First-principles data

Ca3Ga2Si3O12 [Ia-3d] (temperature: 600, mass of: Ga, mass: 27.0) was studied in Boltzmann equation in r²SCAN, with Ga's mass set to 27, where its r²SCAN BTE mode-averaged phonon linewidth normalized by frequency at 600 K with mass substitution on one element equals 2.48 %, its relative weight of four-phonon processes in the scattering of heat-conducting phonons at 600 K after changing the mass of one atomic species (r2SCAN Boltzmann transport) equals 7.8 % and its Λ_50 at 600 K (phonon BTE, r2SCAN, mass of one element changed) equals 14.0 nm.